Formula & Case & Theory & Remark & Energy of the segregated solute minus that of the solute on an interstitial site in bulk Ir [eV] \\
\hline
C at the Σ5 (310)[001] symmetric tilt grain boundary in fcc Ir & most stable interstitial site, one solute atom per 0.94 nm² & r2SCAN & this method missed its lab check & -1.92 \\